Computed values

- stack of 6 WSe₂ monolayers in AbA CaC AbA BcB CaC AbA order, stacking sequence read from the bottom up, capital letters denote anions: r2SCAN+rVV10 (remark: not checked against measurements) average electrostatic potential at the atoms of layer 2 relative to those of layer 1 (layers numbered from the bottom) 53.8 mV, upward e⁻ transfer (layer 1 → layer 2) -1.51 ×10¹² cm⁻², average electrostatic potential at the atoms of layer 3 relative to those of layer 2 (layers numbered from the bottom) -47.7 mV, upward e⁻ transfer (layer 2 → layer 3) 1.48 ×10¹² cm⁻², average electrostatic potential at the atoms of layer 4 relative to those of layer 3 (layers numbered from the bottom) -48.9 mV, upward e⁻ transfer (layer 3 → layer 4) 1.45 ×10¹² cm⁻²
- 6-layer stack of BN in Ab Bc Ca Bc Ca Ab stacking, stacking sequence read from the bottom up, capital letters denote anions: r2SCAN+rVV10 (remark: not checked against measurements) average electrostatic potential at the atoms of layer 2 relative to those of layer 1 (layers numbered from the bottom) 143.3 mV, upward e⁻ transfer (layer 1 → layer 2) -3.27 ×10¹² cm⁻², average electrostatic potential at the atoms of layer 3 relative to those of layer 2 (layers numbered from the bottom) 122.5 mV, upward e⁻ transfer (layer 2 → layer 3) -3.24 ×10¹² cm⁻², average electrostatic potential at the atoms of layer 4 relative to those of layer 3 (layers numbered from the bottom) -117.4 mV, upward e⁻ transfer (layer 3 → layer 4) 3.31 ×10¹² cm⁻²